{"compound": "TaNb2Rh3", "space_group": "P4/mmm", "method": "MACE-MPA-0 (machine-learned potential)", "heat of formation [eV atom⁻¹]": -0.44}
{"compound": "Pb2MgS2Se", "space_group": "P-3m1", "method": "DFT (PBEsol)", "heat of formation [eV atom⁻¹]": -0.80}
{"compound": "corundum-type In2S3", "method": "DFT (r2SCAN)", "heat of formation [eV atom⁻¹]": -0.77, "experimental value": "In2S3 (I41/amd): formation enthalpy = -82.8 kcal/mol, or -0.718 eV/atom (Knudsen mass spectrometry)"}
{"compound": "SrPb2SnO", "space_group": "P4/mmm, tetragonal", "method": "SCAN+rVV10", "heat of formation [eV atom⁻¹]": -0.92}
{"compound": "ZrTaMoSi6", "space_group": "P2, monoclinic", "method": "SCAN+rVV10", "remark": "doubtful: it includes the strain energy of another functional's geometry", "heat of formation [eV atom⁻¹]": -0.44}
{"compound": "Mg3Ni4Pd2Sb3", "space_group": "Imm2, orthorhombic", "method": "hybrid DFT (HSE06)", "heat of formation [eV atom⁻¹]": -0.47}
{"compound": "BaLaZn2Sb2", "space_group": "P-3m1, trigonal", "method": "rSCAN", "remark": "doubtful: it includes the strain energy of another functional's geometry", "heat of formation [eV atom⁻¹]": -0.81}
{"compound": "MgZn2Te3", "space_group": "Cmc2_1, orthorhombic", "method": "PET-OMat-S+D3(BJ) (machine-learned potential)", "heat of formation [eV atom⁻¹]": -0.52}
{"compound": "Sr2CdAsSb", "space_group": "Cmc2_1, orthorhombic", "method": "DFT (LDA)", "heat of formation [eV atom⁻¹]": -0.94}
{"compound": "Sr2PdPtSn6", "space_group": "Amm2, orthorhombic", "method": "WC", "remark": "doubtful: it includes the strain energy of another functional's geometry", "heat of formation [eV atom⁻¹]": -0.64}
{"compound": "KClF2", "space_group": "P63/mmc", "method": "GAM", "heat of formation [eV atom⁻¹]": -1.69}
{"compound": "In3NSb2", "space_group": "P3m1, trigonal", "method": "DFT (LDA)", "heat of formation [eV atom⁻¹]": 0.18}